DFT results

Within scalar-relativistic r2SCAN, the magnesium–antimony neutral-atom pair in isolation (spin-polarized (unrestricted), lowest state found) is found to have a net number of unpaired spins (0.6 Å apart) of 1, a net number of unpaired spins (0.7 Å apart) of 1, a net number of unpaired spins (0.8 Å apart) of 1, a net number of unpaired spins (0.9 Å apart) of 1, a net number of unpaired spins (1 Å apart) of 1 and a net number of unpaired spins (1.1 Å apart) of 1.
Within RPBE//rev-vdW-DF2, MoCl2/Mo(321) (remark: the same calculation in rev-vdW-DF2 missed its lab check; some starts fell apart, so it may be short-lived) is found to have a formation energy (against Mo(s), HCl(g) and H2(g)) of -3.04 eV.